monoclinic SnSr2GeO6 (C2/m, no. 12) by r2SCAN -> mean Ge-site bond distance (CN = 6) 1.905 Å
tetragonal ScK2H5 (P4/mmm, no. 123) by PBEsol -> lowest zone-center optical phonon frequency (negative if imaginary) -185.7 cm⁻¹